Simulation summary

non-crystalline SiO$_{2}$ with 4.1 surface OH groups per square nanometer, reaction O-H* + HfCpCl3 → O-Hf(C5H5)Cl2* + HCl (HfCpCl3 = trichloro(cyclopentadienyl)hafnium) at a full inhibitor layer of acetic acid (bound by AcOH + OH* → C2H3O2* + H2O; 3.4 per nm²), less one molecule per cell,, supercell area of 1.45 nm²
functional: r2SCAN+rVV10
remark: one patch of a glass that a learned potential made; the slab has a lower form
Bader charge of the reacting O atom at the transition state: -1.53 e
Bader charge of the reacting H atom at the transition state: 0.37 e
Bader charge of the reacting Hf atom at the transition state: 2.48 e
Bader charge of the reacting Cl atom at the transition state: -0.36 e